{"formula": "low-cristobalite SiO₂(101) carrying 4.9 surface-bound OCH₃ species per nm²", "case": "reaction aniline → C6H6N(CH3)* + H* (in which the surface's O-C bond parts, with what it took from the surface in brackets), 1.63 nm² surface unit cell, gas-phase pressure of 10 Pa", "xc": "transition-state theory on optB88-vdW//r²SCAN+rVV10", "remark": "r2SCAN+rVV10 missed its lab check on sticking probabilities; with estimated vibrations", "log10 of the rate constant from the adsorbed state in s⁻¹ at 250 °C": -13.5}